Calculations on the point defect La_Hf in m-hafnium(IV) oxide (charge +1, spin 1, about C1 symmetry, nucleus: Hf with 7 O at 2.02 to 2.29 Å, 3.92 Å from the atom with the most spin) with DFT-HSE06 (remark: a lower, rearranged state exists; the isotropic part lacks core polarization) yield a ¹⁷⁷Hf HFC principal value Aii (lowest in magnitude) of 0.82 MHz, a ¹⁷⁷Hf A-tensor eigenvalue of intermediate magnitude of 0.91 MHz and a largest-magnitude principal value of the ¹⁷⁷Hf hyperfine tensor of 6.06 MHz.